We ran DD-r2SCAN on Tc on Hf's site in monoclinic HfO2 (space group P21/c) (net spin 0 μB at charge -3 and 1 μB at charge -4, in a metastable form at charge -3) (remark: one charge is never the lowest (negative U); a lower electronic state was found; such values missed their lab check) and found that its Franck–Condon relaxation energy in charge state -3 after a vertical transition from charge state -4 is 1.06 eV, its Huang–Rhys factor in charge state -3, starting from the geometry of charge state -4 is 33, its ħω_eff, charge state q = -3, along the -3/-4 configuration coordinate is 26 meV, its Franck–Condon relaxation energy in charge state -4 after a vertical transition from charge state -3 is 1.10 eV, its Huang–Rhys factor in charge state -4, starting from the geometry of charge state -3 is 33 and its ħω_eff, charge state q = -4, along the -3/-4 configuration coordinate is 27 meV.

We ran HISS on a Ge–H defect pair (Ge_Si–H_i) in c-elemental silicon (total magnetic moment 0 μB for q = +1 and 1 μB for q = 0) (remark: one charge is never the lowest (negative U); such values missed their lab check) and found that its Franck–Condon relaxation energy in charge state +1 after a vertical transition from charge state 0 is 0.06 eV, its Huang–Rhys factor in charge state +1, starting from the geometry of charge state 0 is 2.2, its ħω_eff, charge state q = +1, along the +1/0 configuration coordinate is 28 meV, its Franck–Condon relaxation energy in charge state 0 after a vertical transition from charge state +1 is 0.05 eV, its Huang–Rhys factor in charge state 0, starting from the geometry of charge state +1 is 2.1 and its ħω_eff, charge state q = 0, along the +1/0 configuration coordinate is 23 meV.

When Zn on Si's site in α-quartz SiO2 (space group P3221) (net spin 1 μB at charge -1 and 0 μB at charge -2) is calculated with r²SCAN (remark: such values missed their lab check), the Franck–Condon relaxation energy in charge state -1 after a vertical transition from charge state -2 is 0.79 eV, the Huang–Rhys factor in charge state -1, starting from the geometry of charge state -2 is 20, the ħω_eff, charge state q = -1, along the -1/-2 configuration coordinate is 26 meV, the Franck–Condon relaxation energy in charge state -2 after a vertical transition from charge state -1 is 0.83 eV, the Huang–Rhys factor in charge state -2, starting from the geometry of charge state -1 is 21 and the ħω_eff, charge state q = -2, along the -1/-2 configuration coordinate is 27 meV.

We ran HSE on Si-site Y (Y_Si) in beta-trisilicon tetranitride (total magnetic moment 2 μB for q = +1 and 1 μB for q = 0) (remark: it has rearranged away from the named sites; such values missed their lab check) and found that its Franck–Condon relaxation energy in charge state +1 after a vertical transition from charge state 0 is 0.69 eV, its Huang–Rhys factor in charge state +1, starting from the geometry of charge state 0 is 12, its ħω_eff, charge state q = +1, along the +1/0 configuration coordinate is 48 meV, its Franck–Condon relaxation energy in charge state 0 after a vertical transition from charge state +1 is 0.89 eV, its Huang–Rhys factor in charge state 0, starting from the geometry of charge state +1 is 14 and its ħω_eff, charge state q = 0, along the +1/0 configuration coordinate is 55 meV.

We ran r²SCAN on the Si self-interstitial (Si_i) in 4H-carborundum (total magnetic moment 1 μB for q = -1 and 0 μB for q = -2) (remark: one charge is never the lowest (negative U); such values missed their lab check) and found that its Franck–Condon relaxation energy in charge state -1 after a vertical transition from charge state -2 is 0.45 eV, its Huang–Rhys factor in charge state -1, starting from the geometry of charge state -2 is 9.0, its ħω_eff, charge state q = -1, along the -1/-2 configuration coordinate is 44 meV, its Franck–Condon relaxation energy in charge state -2 after a vertical transition from charge state -1 is 0.44 eV, its Huang–Rhys factor in charge state -2, starting from the geometry of charge state -1 is 8.4 and its ħω_eff, charge state q = -2, along the -1/-2 configuration coordinate is 45 meV.